compound	case	functional	defect bond length d_Al-N (shortest) [Å]
beta-Si$_{3}$N$_{4}$	Si-Al pair (Si$_{N}$–Al$_{Si}$), charge state +4, Cs symmetry	HSE06 at r2SCAN's lattice	1.812